Formula	Space group	Case	Method	Remark	Mean voltage with Li down to 0.05 V by the RPA [V]
orthorhombic MnScTiS4	Imma, No. 74	reaction: anode_Li	the RPA on a reaction (on r2SCAN's orbitals, with some energies from r2SCAN)	from its rivals	0.91